MnBiNbO5 [P1] was studied in r2SCANh, where its calculated largest Eg near the Fermi energy equals 3.515 eV, its calculated gap between the highest occupied and lowest unoccupied levels equals 3.515 eV and its largest atomic spin magnetic moment equals 4.376 Bohr magnetons.